{"compound": "CaB12H12", "space_group": "C2/c", "system": "at 300 K", "method": "r2SCAN meta-GGA", "lattice heat conductivity [W/(m K)]": 0.48, "isotope-pure lattice thermal conductivity (LTC) [W/(m K)]": 0.49, "lattice thermal conductivity at a grain size of 100 nm [W/(m K)]": 0.47, "lattice heat diffusivity [mm²/s]": 0.30, "Cv-weighted anharmonic phonon linewidth as % of frequency": 6.8}
{"compound": "Bi4Au3Ce3", "space_group": "#220", "system": "at 600 K", "method": "r2SCAN+rVV10", "lattice heat conductivity [W/(m K)]": 0.76, "lattice thermal conductivity at a grain size of 100 nm [W/(m K)]": 0.58, "lattice heat diffusivity [mm²/s]": 0.50}
{"compound": "AuSeO4", "space_group": "#2", "system": "at 300 K", "method": "r2SCAN+rVV10", "lattice thermal conductivity along the a axis [W/(m K)]": 2.6, "lattice contribution to the b-axis thermal conductivity [W/(m K)]": 0.99, "c-axis phonon thermal conductivity kph [W/(m K)]": 1.9}
{"compound": "silver tantalate (AgTaO3)", "space_group": "#161", "system": "at 300 K", "method": "r2SCAN meta-GGA", "lattice heat conductivity [W/(m K)]": 4.2, "isotope-pure lattice thermal conductivity (LTC) [W/(m K)]": 4.2, "lattice thermal conductivity at a grain size of 100 nm [W/(m K)]": 4.0, "lattice heat diffusivity [mm²/s]": 1.5, "Cv-weighted anharmonic phonon linewidth as % of frequency": 5.3}
{"compound": "Al2Ca3Ge3O12", "space_group": "#230", "system": "at 600 K", "method": "r2SCAN meta-GGA", "lattice heat conductivity [W/(m K)]": 5.4, "lattice thermal conductivity at a grain size of 100 nm [W/(m K)]": 3.9, "lattice heat diffusivity [mm²/s]": 1.6}
{"compound": "CuCrF6", "space_group": "R-3", "system": "at 300 K", "method": "r2SCAN+U", "lattice thermal conductivity along the a axis [W/(m K)]": 12, "lattice contribution to the b-axis thermal conductivity [W/(m K)]": 12, "c-axis phonon thermal conductivity kph [W/(m K)]": 18}
{"compound": "C4A3 (Ca4Al6O13)", "space_group": "#217", "system": "at 300 K", "method": "r2SCAN meta-GGA", "lattice heat conductivity [W/(m K)]": 6.8, "lattice thermal conductivity at a grain size of 100 nm [W/(m K)]": 4.0, "lattice heat diffusivity [mm²/s]": 3.5}
{"compound": "La2P4O13", "space_group": "C2/c", "system": "at 300 K", "method": "r2SCAN meta-GGA", "lattice heat conductivity [W/(m K)]": 2.3, "isotope-pure lattice thermal conductivity (LTC) [W/(m K)]": 2.3, "lattice thermal conductivity at a grain size of 100 nm [W/(m K)]": 1.7, "lattice heat diffusivity [mm²/s]": 1.2, "Cv-weighted anharmonic phonon linewidth as % of frequency": 2.0}
{"compound": "MnSe2O8", "space_group": "#12", "system": "at 300 K", "method": "r2SCAN+rVV10", "lattice thermal conductivity along the a axis [W/(m K)]": 1.1, "lattice contribution to the b-axis thermal conductivity [W/(m K)]": 0.51, "c-axis phonon thermal conductivity kph [W/(m K)]": 6.9}
{"compound": "rhodium sulphate (Rh2(SO4)3)", "space_group": "#148", "system": "at 300 K", "method": "r2SCAN meta-GGA", "lattice heat conductivity [W/(m K)]": 2.7, "isotope-pure lattice thermal conductivity (LTC) [W/(m K)]": 2.7, "lattice thermal conductivity at a grain size of 100 nm [W/(m K)]": 2.1, "lattice heat diffusivity [mm²/s]": 1.3, "Cv-weighted anharmonic phonon linewidth as % of frequency": 2.0}
{"compound": "AgHfO5P", "space_group": "#15", "system": "at 300 K", "method": "r2SCAN meta-GGA", "lattice contribution to the b-axis thermal conductivity [W/(m K)]": 1.3}
{"compound": "MnAg2TeO6", "space_group": "#146", "system": "at 600 K", "method": "r2SCAN+U", "lattice thermal conductivity along the a axis [W/(m K)]": 1.6, "lattice contribution to the b-axis thermal conductivity [W/(m K)]": 1.6, "c-axis phonon thermal conductivity kph [W/(m K)]": 0.66}
{"compound": "Sm2ZnS2O14Te2", "space_group": "#2", "system": "at 300 K", "method": "r2SCAN meta-GGA", "lattice heat conductivity [W/(m K)]": 2.1, "isotope-pure lattice thermal conductivity (LTC) [W/(m K)]": 2.1, "lattice thermal conductivity at a grain size of 100 nm [W/(m K)]": 1.7, "lattice heat diffusivity [mm²/s]": 1.0, "Cv-weighted anharmonic phonon linewidth as % of frequency": 2.5}
{"compound": "alpha-aluminum orthophosphate", "system": "at 300 K", "method": "r2SCAN meta-GGA", "lattice heat conductivity [W/(m K)]": 5.3, "isotope-pure lattice thermal conductivity (LTC) [W/(m K)]": 5.3, "lattice thermal conductivity at a grain size of 100 nm [W/(m K)]": 4.0, "lattice heat diffusivity [mm²/s]": 2.7, "Cv-weighted anharmonic phonon linewidth as % of frequency": 1.6}
{"compound": "PbB5O7F3", "space_group": "#36", "system": "at 300 K", "method": "r2SCAN meta-GGA", "lattice heat conductivity [W/(m K)]": 1.4, "isotope-pure lattice thermal conductivity (LTC) [W/(m K)]": 1.4, "lattice heat diffusivity [mm²/s]": 0.68, "Cv-weighted anharmonic phonon linewidth as % of frequency": 2.9}
{"compound": "Ba3IrC3N3", "space_group": "#176", "system": "at 300 K", "method": "r2SCAN meta-GGA", "c-axis phonon thermal conductivity kph [W/(m K)]": 3.2}
{"compound": "silver(II) sulphate (AgSO4)", "space_group": "#2", "system": "at 300 K", "method": "r2SCAN meta-GGA", "lattice heat conductivity [W/(m K)]": 3.6, "isotope-pure lattice thermal conductivity (LTC) [W/(m K)]": 3.6, "lattice thermal conductivity at a grain size of 100 nm [W/(m K)]": 2.9, "lattice heat diffusivity [mm²/s]": 1.8, "Cv-weighted anharmonic phonon linewidth as % of frequency": 2.3}
{"compound": "γ-barium metaphosphate", "system": "at 600 K", "method": "r2SCAN meta-GGA", "lattice contribution to the b-axis thermal conductivity [W/(m K)]": 1.3, "c-axis phonon thermal conductivity kph [W/(m K)]": 0.84}
{"compound": "Co(VO)2(PO4)2·4H2O", "space_group": "#2", "system": "at 300 K", "method": "r2SCAN+U", "lattice heat conductivity [W/(m K)]": 3.9, "isotope-pure lattice thermal conductivity (LTC) [W/(m K)]": 3.9, "lattice heat diffusivity [mm²/s]": 1.6, "Cv-weighted anharmonic phonon linewidth as % of frequency": 3.3}
{"compound": "Li2Mn(SO4)2", "space_group": "P21/c", "system": "at 300 K", "method": "r2SCAN+U", "lattice heat conductivity [W/(m K)]": 2.6, "isotope-pure lattice thermal conductivity (LTC) [W/(m K)]": 2.6, "lattice thermal conductivity at a grain size of 100 nm [W/(m K)]": 2.2, "lattice heat diffusivity [mm²/s]": 1.2, "Cv-weighted anharmonic phonon linewidth as % of frequency": 2.9}
{"compound": "calcium diazide (Ca(N3)2)", "space_group": "#70", "system": "at 300 K", "method": "r2SCAN meta-GGA", "lattice heat conductivity [W/(m K)]": 3.1, "isotope-pure lattice thermal conductivity (LTC) [W/(m K)]": 3.2, "lattice thermal conductivity at a grain size of 100 nm [W/(m K)]": 2.8, "lattice heat diffusivity [mm²/s]": 1.5, "Cv-weighted anharmonic phonon linewidth as % of frequency": 2.6}
{"compound": "potassium erbium bis(sulfate) (KEr(SO4)2)", "space_group": "#14", "system": "at 300 K", "method": "r2SCAN meta-GGA", "lattice thermal conductivity along the a axis [W/(m K)]": 1.3, "lattice contribution to the b-axis thermal conductivity [W/(m K)]": 0.87, "c-axis phonon thermal conductivity kph [W/(m K)]": 1.0}
{"compound": "α-cristobalite silicon dioxide", "space_group": "#92", "system": "at 300 K", "measured": "thermal conductivity = 6 W/(m K) (α-cristobalite, 298 K, approximate value), thermal conductivity = 6.15 W/(m K) (low cristobalite, 298 K)", "method": "r2SCAN meta-GGA", "lattice thermal conductivity along the a axis [W/(m K)]": 7.9, "lattice contribution to the b-axis thermal conductivity [W/(m K)]": 7.9, "c-axis phonon thermal conductivity kph [W/(m K)]": 8.2}
{"compound": "cuprous sulfate (Cu2SO4)", "space_group": "#15", "system": "at 300 K", "method": "r2SCAN meta-GGA", "c-axis phonon thermal conductivity kph [W/(m K)]": 1.5}